Calculated properties

r2SCAN + harmonic transition-state theory gives an O vacancy near the interface of SiO2 on Si(001) (0.0 Å into the Si from interface 1, total charge 0, reaction: among the atoms of Si-Si + HCl, a step that breaks Si-Si and Cl-H and forms Si-H, Si-H and Si-Cl) (remark: one path at one site in one model; a more direct path may be much lower; only H's modes are counted; no tunnelling; not checked against measurements) a hydrogen/deuterium rate ratio of the forward reaction at 125 °C of 2.4, a hydrogen/deuterium rate ratio of the forward reaction at 400 °C of 1.8, a reverse-rate isotope ratio, H over D, at T = 125 °C of 2.1 and a reverse-rate isotope ratio, H over D, at T = 400 °C of 1.7.